DFT results

When Sn2GeSi7 [Imm2] (+3% shear strain between [001] and [100]) is calculated with PET-MAD-S 1.6 (machine-learned potential), the strain-induced change in total energy is 3.267 meV per atom and the shear stress is 1.552 GPa.

When orthorhombic TaNbP2 [Imm2] (+1.5% uniaxial strain along [010]) is calculated with MACE-MPA-0+D3(BJ) (machine-learned potential), the strain-induced change in total energy is 3.453 meV per atom and the uniaxial stress (tension positive) is 4.866 GPa.

We ran PW91 on cubic TaMnCoAl [F-43m] (+1.5% uniaxial strain along [110]) and found that its strain-induced change in total energy is 2.706 meV per atom and its uniaxial stress (tension positive) is 4.493 GPa.

We ran LDA on orthorhombic GeSi3O8 [Cmmm] (+3.38% shear strain between [010] and [001]) and found that its strain-induced change in total energy is 5.706 meV per atom and its shear stress is 6.649 GPa.